Calculated properties

Compound; Space group; System; Method; Computed band-gap energy [eV]
PdRuHf2P2; I-42d; -; GW (G0W0 from r2SCAN); 1.1
Re7V2; P-3m1; (0001)-plane biaxial strain: -1.6%; LDA (VWN); 0.0
Ga4GeSb2Te; Cm; -; WC; 0.0
CuAgSO4; I-4; -; HSEsol; 2.1
SnAg3Sr4; Pmm2; -; DFT-r2SCAN; 0.0
HfY3O; Pm-3m; -; AM05; 0.0
Cd6Zn3MgS2Te8; P1; -; mBJ; 1.8
CuMgBa; P4/nmm; (001)-plane biaxial strain: -2%; DFT-PBEsol; 0.0
Zn7Ti; Fm-3m; -; DFT-HSE06; 0.0
NaS; Cmce; -; DFT-PBEsol; 1.8
C12H10Cl2ZnN2O4; P-1; -3% uniaxial strain along [100]; DFT-r2SCAN; 2.4
AgCu; Pmma; constrained to the AgAu lattice; HISS; 0.0
NiIrFe4Ge2; P-4m2; -; DFT-PBEsol; 0.0
ZnHfO3; R3c; -; DFT-HSE06; 5.4
BeCuGaSe3; Cc; -; DFT-HSE06; 2.1
Al2BaGeO6; R-3; -; DFT-HSE06; 5.6